Crystal; Case; Theory; Remark; Mean energy change of the reaction on going from zero to this coverage [eV]
GaAs (110) surface, bare before adsorption, with 11.8 × 10¹⁴ Br atoms/cm² adsorbed; reaction HBr(g) → Br(surface) + 1/2 H2(g), A = 1.35 nm² per surface cell; HSE06//r2SCAN+rVV10; "r2SCAN+rVV10 missed its lab check on metals; a rebuilt layer, which a real surface needn't reach"; -0.61